First-principles data

pristine InP(110) after adsorption of 8.2 HBr/nm² (1.47 nm² surface cell) was studied in r2SCAN+rVV10 (remark: a rebuilt layer, which a real surface needn't reach), where its average Bader charge on added Br atoms coordinated to 1 In equals -0.56 e and its mean length of the Br-In bonds formed by added Br with In coordination number 1 equals 2.522 Å.